When TaTiGe₂Si₂ (space group C2) is calculated with PBEsol, the volume is 15 Å³/atom.
When 2H-WSSe (space group P6₃mc) (under +3% shear between [11̄00] and [112̄0]) is calculated with PBE+D3(BJ), the energy relative to the unstrained cell is 4.763 meV/atom and the shear stress is 2.735 GPa.
We ran r2SCAN on InBC (space group P6̄m2) and found that its formation energy is 0.4 eV/atom.
We ran PBE on AlGaNAs (space group R3m) (-0.5% axial strain in the [0001] direction) and found that its lattice constant a is 3.553 Å, its lattice constant c is 18.16 Å, its density is 4.658 g/cm³, its mean distance to the nearest neighbour is 2.108 Å, its shortest distance from Ga to its first shell of neighbours is 1.992 Å and its longest distance from Ga to its first shell of neighbours is 1.992 Å.